Compound, Symmetry, Case, Functional, Remark, ¹⁴N NQCC [MHz], Atomic spin population (Voronoi partitioning) [electrons]
β-silicon nitride, P6₃/m, "complex formed by a N vacancy defect and a Ge atom occupying a Si lattice site, charge 0, spin 1/2, on the N site with 3 Si at a mean 1.73 Å, about Cs symmetry, nucleus: N with 3 Si at 1.72 to 1.73 Å, 1.72 Å from the atom with the most spin, mean of 2 alike", r2SCAN on HSE06 geometries, -, -2.22, 0.044
wurtzite gallium(III) nitride, -, "complex formed by a Ga vacancy defect and a Si atom occupying a Ga lattice site, charge 0, spin 1, about C1 symmetry, nucleus: N with 3 Ga at 1.91 to 1.93 Å, 3.6 Å from the atom with the most spin", r2SCAN on HSE06 geometries, the ground state is unsure, 3.64, 0.789
wurtzite aluminum nitride, -, "complex formed by a N interstitial and interstitial H, charge -1, spin 1/2, about Cs symmetry, nucleus: N with 4 Al at 1.76 to 1.94 Å and 1 N at 2.00 Å, part of the defect and with the most spin", r2SCAN on HSE06 geometries, this charge is never the stable one, 3.38, 0.563